DFT results

[r2SCAN meta-GGA] Cr8Re (101) (I4/mmm): specific surface energy = 2.8 J/m^2
[PBEsol with the coupling to phonons] Ba2AuIn5 (Amm2): electronic specific heat coefficient γ = 10.68 mJ/(mol K²)
[DFT (PBEsol)] lanthanum monogermanide (Pnma): incompressibility = 70 GPa
[r2SCAN+rVV10] Sc4AsTe3 (P-3m1): heat of formation = -1.4 eV per atom
[BSE on r2SCAN] ordered Sc0.125Al0.875N (Cm): X-ray linear dichroism (XLD) at the nitrogen K edge = 1.25 Mb, energy of the first N K-edge peak below the conduction band minimum (BSE) = 1.1 eV
[r2SCAN meta-GGA] LaCoSiN (P4/nmm): atomic volume = 18 A^3/atom
[r2SCAN meta-GGA] Th4Ni2C5 (Pmmm): root-mean-square Fermi speed ⟨v_F²⟩^(1/2) = 2.93 10⁵ m/s, ω_p (E ∥ a) = 3.53 eV, b-axis plasma energy ħω_p = 3.82 eV, Drude plasma frequency for E ∥ c = 2.28 eV
[r2SCAN meta-GGA] Sc3Fe (Cmcm), (010) surface: workfunction = 3.3 eV
[r2SCAN, Reuss's bound at 300 K] keithconnite (Pd20Te7): Reuss bulk modulus K_R at 300 K (r2SCAN) = 112.8 GPa
[HSE06 hybrid DFT] Ba2Hf7O16 (R-3): lattice contribution to the thermal conductivity at 300 K, maximum over all directions (Boltzmann transport, HSE06) = 5.89 W m-1 K-1
[r2SCAN meta-GGA] Ni2AgSi4 (R-3m): magnetic moment = 0.0 μB per atom
[r2SCAN, from the Fermi surface] Hf3ZrN (Cm): mean intraband plasma frequency = 1.44 eV
[perturbation theory (r2SCAN)] ordered CuAlTe1.5S0.5 (C2): high-frequency dielectric constant used as input to AMSET = 8.1
[r2SCAN meta-GGA] layered perovskite distrontium ruthenate (I4/mmm): heat of formation = -2.4 eV per atom
[r2SCAN meta-GGA] niobium pentoxide (510) (Cmmm): specific surface energy = 0.9 J/m^2
[HSEsol] Y2ZrO5 (P21/c): magnetic moment = 0.0 μB per atom
[r2SCAN+rVV10] Sr2MnAs2 (Ibam): atomic volume = 27 A^3/atom
[HSE06 with spin-orbit coupling where it matters, at 300 K] Cd5SeS4 (P21), carriers: electrons: HSE06 electron DOS mass = 0.16 m_0
[r2SCAN meta-GGA] MnGa2 (P-1): heat of formation = -0.1 eV per atom
[a calculation of effective masses (r2SCAN on HSE06's structure, without spin-orbit coupling)] Ca4Bi2O9 (P-3c1): absolute CBM offset between spin channels = 0.00 eV, CB to CB+1 separation ΔE at the CBM k-point = 0.63 eV, minimum splitting between the top two valence bands near the VBM = 0.00 eV, hole effective mass in the lightest direction = 2.66 m_0, effective hole mass m_h* along the direction of largest mass = 5.03 m_0, absolute VBM offset between spin channels = 0.00 eV
[r2SCAN, for the best-conducting or the mean polarisation] Sc2BiSe (R-3m) (remark: above a zero of ε1 at 1.24 eV that is too damped to count): first plasmon energy E_p (best-conducting or mean polarisation) = 16.27 eV
[Boltzmann equation in r2SCAN] Mg2HgCdS4 (I-42m): relative coherence contribution to the lattice thermal conductivity at 300 K (BTE, r2SCAN) = 3.34 %, ratio of κ_L in the most conductive direction to that in the least conductive at 300 K (Boltzmann transport, r²SCAN) = 2.24, lattice thermal conductivity along the least conductive direction at 300 K (BTE, r2SCAN) = 2.16 W m-1 K-1, ⟨Γ/ω⟩ (phonon BTE, r2SCAN, 300 K) = 2.27 %, r²SCAN-calculated mean κ_ph at 300 K = 3.95 W m-1 K-1
[HSE06 hybrid DFT] Zn3MnS4 (P3m1): computed smallest direct band-gap energy E_g,dir = 3.40 eV
[r2SCAN meta-GGA] AlTiN2 (P4/mmm): heat of formation = -1.5 eV per atom